We ran SCAN+rVV10 on B4PAs2Sb (space group Pmm2) ((100) biaxial strain, ε = +1%) and found that its volume per atom is 14.3 Å3/atom.
We ran r2SCAN meta-GGA on Pd2Sr2SbAs (space group C2/m) and found that its highest Gamma-point phonon wavenumber of the calculated cell is 225.7 cm^-1 and its formation energy referenced to the P63/mmc phases of SrPdSb and SrPdAs is 7.047 meV atom⁻¹.
When PdFeOTe (space group P4/nmm) (-0.5% uniaxial strain along [110]) is calculated with r2SCAN meta-GGA (remark: doubtful: it relaxed to a cell whose proportions differ from the given one's by over 8%), the theoretical energy band gap is 0.00 eV.
We ran DFT-LDA on Cu2MgSe2 (space group P-3m1) and found that its lowest q = 0 optical phonon frequency ν_opt (minus sign if imaginary) is 91.85 cm^-1.
When NbNaTe2 (space group P-6m2) is calculated with r2SCAN meta-GGA, the average lattice thermal conductivity at 300 K is 3.963 W m⁻¹ K⁻¹, the κL (⊥ c, 300 K) is 5.114 W m⁻¹ K⁻¹, the c-axis component of the lattice thermal conductivity tensor at 300 K is 1.661 W m⁻¹ K⁻¹ and the average lattice thermal conductivity of the isotopically pure crystal at 300 K is 4.023 W m⁻¹ K⁻¹.
When InNaTl2F6 (space group I4/m) is calculated with DFT-LDA, the mh* (harmonic average over directions) is 2.161 m_e.
We ran SCAN+rVV10 on ScLuS2BrCl (space group Pmm2) and found that its volume per atom is 25.3 Å3/atom.
When KPbIrH6 (space group P3m1) is calculated with PET-OMAD-S (machine-learned potential), the lowest q = 0 optical phonon frequency ν_opt (minus sign if imaginary) is 73.83 cm^-1.
When HfVAl (space group P4/nmm) (on the lattice of HfVGa) is calculated with HSE06 hybrid DFT, the mean density of states in a window of roughly ±0.2 eV centred on EF is 0.654 states/eV per atom.
We ran HSE06 hybrid DFT on BePb3S4 (space group C2/m) and found that its theoretical Eg^dir is 2.303 eV, its mh* (harmonic average over directions) is 0.430 m_e, its isotropic shear modulus μ (Hill approximation) is 15.78 GPa, its Young's modulus (Voigt–Reuss–Hill average) is 39.37 GPa, its isotropic Poisson ratio (VRH) is 0.247 and its longitudinal sound velocity vl (polycrystalline) is 2.809 km/s.
We ran HSEsol on body-centered cubic barium metal ((001) biaxial strain, ε = +3%) and found that its mean density of states in a window of roughly ±0.2 eV centred on EF is 1.088 states/eV per atom, its ⟨vF⟩ is 4.157 10⁵ m/s, its strain energy is 4.307 meV atom⁻¹ and its mean in-plane stress (negative in compression) is 0.350 GPa.
When Mo2WNb (space group F-43m) is calculated with DFT (PBEsol), the volume per atom is 15.9 Å3/atom.
We ran HSE12s on dicobalt boride (space group I4/mcm) (pressure: 8 GPa) (remark: doubtful: it relaxed to a cell whose proportions differ from the given one's by over 8%) and found that its lowest q = 0 optical phonon frequency ν_opt (minus sign if imaginary) is -490.6 cm^-1.
When Na2HfF6 (space group P-62m) is calculated with DFT (PBEsol), the C33 is 157.4 GPa, the C44 is 23.92 GPa, the isotropic Poisson ratio (VRH) is 0.301, the longitudinal sound velocity vl (polycrystalline) is 4.329 km/s, the aggregate shear-wave velocity VS is 2.311 km/s and the θD from elastic constants is 343.1 K.
We ran optB86b-vdW on Al2MnV (space group F-43m) and found that its isotropic Poisson ratio (VRH) is 0.349, its longitudinal sound velocity vl (polycrystalline) is 6.920 km/s, its aggregate shear-wave velocity VS is 3.336 km/s and its θD from elastic constants is 477.5 K.
When SrNiSnN (space group P4/nmm) is calculated with DFT (PBEsol), the theoretical energy band gap is 0.00 eV.
When Ni6Rh3ScY2 (space group C2/m) is calculated with PET-OMat-S (machine-learned potential), the heat of formation is -0.36 eV per atom.
We ran r2SCAN meta-GGA on TlY2RbSe4 (space group P-6m2) and found that its volume per atom is 29.9 Å3/atom.
We ran r2SCAN meta-GGA on Ag2PdLa (space group R3m) and found that its volume per atom is 22.5 Å3/atom.
When Si2SnGe (space group Cc) is calculated with DFT (PBEsol), the theoretical energy band gap is 0.36 eV.
When TlCl2Br (space group Cm) is calculated with SCAN+rVV10, the conduction-band effective mass is 0.46 m_e.
We ran MACE-MPA-0+D3(BJ) (machine-learned potential) on fergusonite lutetium niobate (space group C2/c) (uniaxial [100] strain of +2.4%, laterally clamped) and found that its strain energy is 5.639 meV atom⁻¹ and its uniaxial stress (tension positive) is 6.011 GPa.
We ran DFT (PBEsol) on MoRuNi2 (space group I4/mmm) and found that its θD from elastic constants is 483.4 K.
We ran DFT (PBEsol) on BiY3Ba4O10 (space group P1) and found that its isotropic shear modulus μ (Hill approximation) is 18.31 GPa, its Young's modulus (Voigt–Reuss–Hill average) is 48.20 GPa, its isotropic Poisson ratio (VRH) is 0.316, its longitudinal sound velocity vl (polycrystalline) is 3.530 km/s and its aggregate shear-wave velocity VS is 1.831 km/s.